DFT results

ceria (ceric oxide) (Fm-3m, cubic), Cl interstitial
functional: r2SCAN with HSE06 band edges
remark: a lower state may be missing; such peaks were too low in GaN
emission peak if radiative (electron capture at charge 0): 1.77 eV

2H-MoS2 (P63/mmc), Ni on Mo's site
functional: r2SCAN+rVV10 with HSE06 band edges
remark: a lower state may be missing; such peaks were too low in GaN; this method missed its lab check on levels
emission peak if radiative (electron capture at charge 0): 0.81 eV

GaAl7N8 (Cm, monoclinic), Ni replacing Ga, atomically ordered alloy
functional: r2SCAN with HSE06 band edges
remark: such peaks were too low in GaN; this method missed its lab check on levels
emission peak if radiative (electron capture at charge 0): 2.05 eV

2H-WSe2 (P63/mmc), Fe on W's site
functional: r2SCAN+rVV10 with HSE06 band edges
remark: such peaks were too low in GaN; this method missed its lab check on levels
emission peak if radiative (hole capture at charge -1): 0.76 eV

C-type scandium sesquioxide, Cr replacing Sc, 8a site, CN = 6 (O), d_avg = 2.12 Å
functional: r2SCAN with HSE06 band edges
remark: such peaks were too low in GaN; this method missed its lab check on levels
emission peak if radiative (electron capture at charge +1): 3.05 eV

4H-carborundum, K replacing Si, 2a site, CN = 4 (C), d_avg = 1.88 Å
functional: r2SCAN with HSE06 band edges
remark: such peaks were too low in GaN
emission peak if radiative (hole capture at charge -1): 1.60 eV

hafnium(IV) oxide (HfO2) (Pca2_1, orthorhombic), Pd interstitial
functional: r2SCAN with HSE06 band edges
remark: a lower state may be missing; such peaks were too low in GaN
emission peak if radiative (electron capture at charge +1): 1.91 eV

monoclinic ZrO2 (P21/c), Li on Zr's site
functional: r2SCAN with HSE06 band edges
remark: a charge may not be stable; such peaks were too low in GaN
emission peak if radiative (electron capture at charge 0): 2.45 eV